At the DFT (PBEsol) level, WNiGa (P-62m) shows an elastic constant C33 of 256.3 GPa, an elastic constant C44 of 110.9 GPa, a Poisson's ratio (Hill average) of 0.378, a longitudinal speed of sound in a polycrystal of 4.905 km/s, a transverse speed of sound in a polycrystal of 2.174 km/s and an elastic Debye temperature of 308.8 K.
At the DFT (PBEsol) level, Ba₃OSe₂ (P3̄m1) (remark: without LO-TO splitting) shows a highest zone-center phonon frequency of 261 cm-1.